Simulation summary

crystal & system & functional & remark & result \\
\hline
reaction of Al(N(CH$_{3}$)$_{2}$)2* with CuI* to form Al(N(CH$_{3}$)$_{2}$)2I* and Cu* on aluminum-terminated θ-CuAl$_{2}$(001) & - & harmonic transition-state theory on rev-vdW-DF2 & this method missed its lab check on barriers & log10 of the forward rate constant in site⁻¹ s⁻¹ at 200 °C and unit coverages 6.3; log10 of the forward rate constant in site⁻¹ s⁻¹ at 300 °C and unit coverages 7.3; log10 of the forward rate constant in site⁻¹ s⁻¹ at 400 °C and unit coverages 8.0 \\
the reaction RhCl(CO)* → Rh(CO)* + Cl* on Al/Rh-terminated RhAl(110) & - & harmonic transition-state theory on rev-vdW-DF2 & this method missed its lab check on barriers & log10 of the forward rate constant in s⁻¹ at 200 °C 6.7; log10 of the forward rate constant in s⁻¹ at 300 °C 7.7; log10 of the forward rate constant in s⁻¹ at 400 °C 8.5; log10 of the backward rate constant in site⁻¹ s⁻¹ at 300 °C and unit coverages 10.1 \\
reaction Ru(cymene)(chd)* → Ru(chd)* + cymene* on Ru(0001) precovered with 0.6 cymene per nm² & 1.59 nm² cell, chd: 1,3-cyclohexadiene, cymene: p-cymene & harmonic transition-state theory on r2SCAN+rVV10//rev-vdW-DF2 & the same calculation in rev-vdW-DF2 missed its lab check on clean surfaces' barriers; the barrier may be too high, as the path starts above the reactants' lowest state; may be too fast, as any rise to the separated fragments isn't counted & log10 of the forward rate constant in s⁻¹ at 200 °C 3.0; log10 of the forward rate constant in s⁻¹ at 300 °C 4.8; log10 of the forward rate constant in s⁻¹ at 400 °C 6.0 \\
dissociation of MoO$_{2}$(NH$_{2}$)Br$_{2}$* into MoO$_{2}$Br$_{2}$* and NH$_{2}$* on Mo/N-terminated β-Mo$_{2}$N(001) & - & harmonic transition-state theory on RPBE//rev-vdW-DF2 & further bonds break past the saddle & log10 of the forward rate constant in s⁻¹ at 200 °C 6.9; log10 of the forward rate constant in s⁻¹ at 300 °C 7.9; log10 of the forward rate constant in s⁻¹ at 400 °C 8.7; log10 of the backward rate constant in site⁻¹ s⁻¹ at 300 °C and unit coverages 4.6 \\